First-principles data

Q: What does r²SCAN+rVV10 give for YCI (C2/m)?
A: The density is 5.14 g/cm³, the energy above competing phases is -23 meV/atom, the cohesive energy is 5.56 eV/atom and the states at Fermi level is 0.33 per eV per atom.